Calculated properties

transition-state theory with Eckart tunneling on CCSD(T)//ωB97X-D3(BJ) run on Cl + Ti(CH3)Cl3 → HCl + Ti(CH2)Cl3 (abstraction, gas phase) (remark: not checked against measurements; its basis overbinds saddles with such heavy atoms, so the barrier is probably too low) finished: base-10 logarithm of the limiting high-pressure rate constant k∞ in cm³ molecule⁻¹ s⁻¹ at 100 °C = -12.3, base-10 logarithm of the limiting high-pressure rate constant k∞ in cm³ molecule⁻¹ s⁻¹ at 200 °C = -12.2, base-10 logarithm of the limiting high-pressure rate constant k∞ in cm³ molecule⁻¹ s⁻¹ at 300 °C = -12.1, base-10 logarithm of the limiting high-pressure rate constant k∞ in cm³ molecule⁻¹ s⁻¹ at 400 °C = -12.0